{"compound": "Si₀.₇₃Al₀.₂₁La₀.₀₆O₁.₀₃₂N₀.₅₅₆ glass", "method": "r²SCAN", "remark": "a learned potential made the glass", "formation energy [eV/atom]": -2.274}
{"compound": "88.3SiO₂·11.7Sc₂O₃ glass", "method": "r²SCAN", "remark": "a learned potential made the glass", "formation energy [eV/atom]": -3.045}
{"compound": "Ge₂₆Te₃₇Se₃₇ glass", "method": "r2SCAN+D3", "remark": "a learned potential made the glass", "formation energy [eV/atom]": -0.057}
{"compound": "Ga₈Ge₉Te₃₆.₅S₄₆.₅ glass", "method": "r2SCAN+D3", "remark": "a learned potential made the glass", "formation energy [eV/atom]": -0.148}
{"compound": "amorphous Si64La36 oxide", "method": "r²SCAN", "remark": "a learned potential made the glass", "formation energy [eV/atom]": -3.211}
{"compound": "amorphous Ge25Si8Te40.9Se26.1", "method": "r2SCAN+D3", "remark": "a learned potential made the glass", "formation energy [eV/atom]": -0.069}
{"compound": "24.2Al₂O₃·44.7SiO₂·31.1SrO glass", "method": "r²SCAN", "remark": "a learned potential made the glass", "formation energy [eV/atom]": -3.135}
{"compound": "As₄₇Se₁₁.₇S₄₁.₃ glass", "method": "r2SCAN+D3", "remark": "a learned potential made the glass", "formation energy [eV/atom]": -0.045}
{"compound": "48Al₂O₃·37.4SiO₂·14.6Y₂O₃ glass", "method": "r²SCAN", "remark": "a learned potential made the glass", "formation energy [eV/atom]": -3.199}
{"compound": "Al₀.₅₁Si₀.₄₄La₀.₀₅O₁.₃₆N₀.₂₄ glass", "method": "r²SCAN", "remark": "a learned potential made the glass", "formation energy [eV/atom]": -2.756}
{"compound": "Si₀.₉₄Ti₀.₀₆O₁.₂₁₇N₀.₅₂₂ glass", "method": "r²SCAN", "remark": "a learned potential made the glass", "formation energy [eV/atom]": -2.255}
{"compound": "25.8Al₂O₃·41.5SiO₂·32.7MgO glass", "method": "r²SCAN", "remark": "a learned potential made the glass", "formation energy [eV/atom]": -3.002}
{"compound": "amorphous Si72La23Al5 oxynitride with 31% N", "method": "r²SCAN", "remark": "a learned potential made the glass", "formation energy [eV/atom]": -2.477}
{"compound": "Ge₈Si₁₆Se₂₆.₆S₄₉.₄ glass", "method": "r2SCAN+D3", "remark": "a learned potential made the glass", "formation energy [eV/atom]": -0.325}
{"compound": "74.2SiO₂·25.8Y₂O₃ glass", "method": "r²SCAN", "remark": "a learned potential made the glass", "formation energy [eV/atom]": -3.283}
{"compound": "amorphous Si46Al37Y17 oxynitride with 7% N", "method": "r²SCAN", "remark": "a learned potential made the glass", "formation energy [eV/atom]": -2.999}